DFT results

BEEF-vdW run on ZrTi2Fe3 [P4/mmm], Co substituting for Fe (next to 6 Fe, 4 Ti and 4 Zr), 1 in 12 finished: mean density of states in a window of roughly ±0.4 eV centred on EF = 0.621 states/eV per atom, spin polarization near EF = 12.60 %, largest local spin magnetic moment μ_spin = 0.812 μ_B
PET-OMat-S (machine-learned potential) run on Zr2SnPtSe8 [P3m1, #156], neutral selenium vacancy (site 8 of 8), 36-site supercell, all Δμ = 0 relative to the elemental phases (remark: doubtful: it includes the strain energy of another functional's geometry) finished: formation energy = 1.6 eV
M06-SX run on SrMgH4 [Cmc2_1, #36], scandium-on-strontium substitution, 1 in every 8 substituted finished: calculated largest gap near EF = 2.882 eV, calculated E_LUMO − E_HOMO = 0.970 eV, total spin magnetic moment of the cell = 1 μ_B, largest local spin magnetic moment μ_spin = 0.454 μ_B
GFN1-xTB (tight binding) run on ZnPb4Se4Te [I4mm] finished: volume per atom = 26 A^3/atom